DFT results

DFT-PBEsol gives BaSrH4 (P4/mmm, tetragonal) (remark: doubtful) a total (electronic + ionic) dielectric constant of 10.4.

r2SCAN+D3(BJ) gives ZnSnSeTe (P-6m2, hexagonal) a formation energy per atom of -0.23 eV per atom.

DFT-PBE predicts that Sr2RuBiO6 (P4/mmm, tetragonal) (in the Sr2RuNbO6 lattice) (remark: doubtful) has a spin polarization near the Fermi level of -48.88 %.

SevenNet-l3i5 (machine-learned potential) gives InAlPSb (P3m1, trigonal) ((10-10) plane strained biaxially by -1.6%) an atomic volume of 27.3 A^3/atom.

DFT-PBEsol predicts that NaSrTa2O6 (Cmmm) (-1% biaxial strain in the (001) plane) has a DOS near E_F (about ±0.2 eV) of 0.169 states/eV per atom, a ΔE vs. the undeformed cell of 2.303 meV per atom and a direction-averaged in-plane stress σ_ip (positive for tension) of -3.053 GPa.

rev-vdW-DF2 gives WMo3S8 (Pmm2, orthorhombic) ((010) plane strained biaxially by +3%) a hole conductivity effective mass (directional harmonic mean) of 0.646 mₑ, a ΔE vs. the undeformed cell of 25.67 meV per atom and a direction-averaged in-plane stress σ_ip (positive for tension) of 7.480 GPa.

PBE0 gives GaAlN2 (P3m1, trigonal) (uniaxial [0001] strain of +1%) a theoretical E_gap of 4.84 eV.

MACE-MPA-0 (machine-learned potential) predicts that Li2MnCl4 (Fmmm) has a modulus of rigidity (Hill average) of 21.22 GPa, a modulus of elasticity (Hill average) of 52.90 GPa, a Poisson's ratio from the Hill-averaged bulk and shear moduli of 0.246, an isotropic aggregate V_P of 5.038 km s⁻¹, a transverse wave speed c_T in a polycrystalline solid of 2.924 km s⁻¹ and a Debye temperature Θ_D from the average sound velocity of 355.1 K.